Computed values

According to rev-vdW-DF2, an intermetallic Ti$_{2}$MoCu(110) slab (space group Fm-3m) (4.3 Å film) has a density of states within about 0.2 eV of the Fermi energy of 1.434 states/eV per atom. At the GGA-PBEsol level, an intermetallic YScPd(001) slab (space group Pnma) (12.5 Å film) shows a density of states within about 0.2 eV of the Fermi energy of 1.260 states/eV per atom.